Simulation summary

## tetragonal Ag3CoTi4 [P4/mmm]
r²SCAN+rVV10 results
density of states within about 0.2 eV of the Fermi level: 0.875 states/eV per atom
spin polarisation near the Fermi level: 26.06 %
largest spin moment on one atom: 1.313 μB

## MnAuNiAl [Pmmm], on the lattice of MnRhNiAl
HSE06 results
remark: doubtful: it relaxed to a cell whose proportions differ from the given one's by over 8%
density of states within about 0.2 eV of the Fermi level: 0.283 states/eV per atom
spin polarisation near the Fermi level: -15.79 %
largest spin moment on one atom: 4.153 μB

## trigonal C3Nb2Ta4 [P3m1]
HISS+SOC results
density of states within about 0.2 eV of the Fermi level: 0.140 states/eV per atom

## orthorhombic La2LuSn2 [Immm]
HSE06 results
density of states within about 0.2 eV of the Fermi level: 0.608 states/eV per atom
shear modulus (Hill average): 39.24 GPa
Young's modulus (Hill average): 95.92 GPa
Poisson's ratio (Hill average): 0.222
longitudinal speed of sound in a polycrystal: 3.901 km/s
transverse speed of sound in a polycrystal: 2.331 km/s